- CuZn15 (space group #187), tin dopant on a zinc site (Sn_Zn) (site 1 of 5), 1 of 45 replaced: r²SCAN density of states within about 0.4 eV of the Fermi level 0.200 states/eV per atom
- tetragonal ZnV2O4, tantalum dopant on a vanadium site (Ta_V), 1 of 8 replaced: GGA-PBEsol (remark: not the ground state) density of states within about 0.4 eV of the Fermi level 0.574 states/eV per atom, spin polarisation near the Fermi level 55.89 %, net spin moment of the cell 14.19 μB, largest spin moment on one atom 1.597 μB
- Hf2TiS2Se4 (space group #164), neutral titanium vacancy (V_Ti), cell size N_atoms = 36: r²SCAN+D3(BJ) density of states within about 0.4 eV of the Fermi level 0.286 states/eV per atom
- Ti6Cd2P (space group #189): r²SCAN+rVV10 density of states within about 0.4 eV of the Fermi level 1.242 states/eV per atom